Simulation summary

Compound & Space group & System & measured & Method & Remark & net magnetization [μB/atom] \\
\hline
rhombohedral BaMn₃O₄ & R3̄c & - & - & r2SCAN & - & 0.0 \\
triclinic Ba₃NbV₂O₉ & P1 & - & - & PBE+U & - & 0.2 \\
orthorhombic BaAgMn₂F₇ & Imma & - & - & PBE+U & - & 0.0 \\
TiCoAl2 & Fm-3m & at 4.5 GPa & - & PBEsol & doubtful & 0.3 \\
tetragonal ordered Ta₂Mo₀.₅W₀.₅Co & P4/mmm & +2.25% equibiaxial strain in (110) & - & PBEsol & - & 0.2 \\
rhombohedral LiFeO₂ & R3̄m & - & - & PBE & - & 0.2 \\
LuCrO3 & Pnma & at 6 GPa & - & r2SCAN & not the ground state & 0.6 \\
tetragonal FePt₃ & P4/mmm & - & FePt3 (disordered fcc, Fm-3m): saturation moment per atom 1 μB (disordered by cold working, low temperature) & RPBE & - & 0.0 \\
ErVO4 & I-4m2 & on the lattice of ErTaO4 & - & PBEsol & - & 0.5 \\
orthorhombic InLiMn₂O₄ & Pmm2 & - & - & PBEsol & - & 1.2 \\
CuCl2 & - & sheet, +2% biaxial strain in its plane & - & PBE & doubtful & 0.3 \\
monoclinic PdMnTe₂Se₂ & P2/m & - & - & r2SCAN & - & 0.5 \\